Simulation summary

B3LYP-D4/C-PCM with no outer waters predicts that [Ru(NH$_{3}$)(H$_{2}$O)$_{5}$]4+ (solvent: water) (octahedral, spin multiplicity 3) has a bond distance between Ru and the ammonia nitrogen of 2.045 Å, a shortest Ru–O(water) distance of 1.969 Å and a max. ruthenium–water bond length r(Ru–O$_{w}$) of 2.050 Å.